DFT results

## Lu2S2Te (Immm)
r²SCAN results
remark: doubtful
electron effective mass: 0.35 m_e

## Sc5Pd4Al, (101)-oriented slab, film thickness ~10 Å, {510}-oriented with respect to the parent cubic axes
r2SCAN-L results
work function Φ: 3.7 eV

## NiPtO3 (R-3), (11-20) surface, 10.3 Å film
AM05 results
remark: not the ground state
ionisation energy: 5.9 eV

## Y2RuNi (P4/mmm), (110) facet, film thickness 11.9 Å
HSE06 results
remark: doubtful: it includes the strain energy of another functional's geometry
surface formation energy: 1.6 J/m^2

## HfZrTaS6 (Cm)
r2SCAN+D3(BJ) results
average layer-to-layer distance: 5.872 Å

## PtNi3Al6 (P3m1), (11-20) surface, 6.1 Å film
HISS results
remark: doubtful: it includes the strain energy of another functional's geometry
surface formation energy: 1.8 J/m^2

## Sc2CrC2 (C2/m), point defect Ti_Sc (4-fold site), 1 out of 12
HSE06 results
electronic DOS in a window of about ±0.4 eV centered on the Fermi energy: 0.399 states/eV per atom

## CoGeTe (Pbca), neutral point defect Te_Ge, simulation box of 24 atoms
LDA results
remark: doubtful
M_tot per cell: 0.001 μB

## Sr2SiO4 (Fddd), (010) surface, 12.7 Å film
LDA results
remark: doubtful: it includes the strain energy of another functional's geometry
surface formation energy: 1.3 J/m^2

## MgLaSn6 (P4/mmm), neutral point defect Mg_La, vs. pure elements, 32 atoms/cell
r²SCAN results
E_form: 3.1 eV

## InAu2SnBi (C2/m)
LDA (VWN) results
electronic DOS in a window of about ±0.2 eV centered on the Fermi energy: 0.411 states/eV per atom

## InGa3AsSb3 (Pm), Te substituting for Sb (site 2 of 3), 1 in 12
GGA-PBEsol results
substitution energy: -0.1 eV